We ran HSE06 ΔSCF on r²SCAN geometries on an aluminum–sulfur defect pair (Al_Si–S_O) in alpha-quartz SiO₂ in P3₂21 (charge +3, atom: Al with 4 O at 1.65 to 1.89 Å, part of the defect) (remark: such values missed their lab check, which had only other elements) and found that its Al 2p binding energy minus that of aluminum substituting for silicon in charge state -1 is 6.54 eV.
When the reaction of BCl(OH)₂ with H₂O to form B(OH)₃ and HCl in the gas phase is calculated with ωB97X-D3(BJ), the new B–O bond length in the first product is 1.37 Å, the Mayer bond order of the first product's new boron–oxygen bond is 1.41, the charge on B in the first product from Hirshfeld population analysis is 0.31 e, the new H–Cl bond length in the second product is 1.28 Å and the second-product Mayer bond order for the newly created H–Cl bond is 0.99.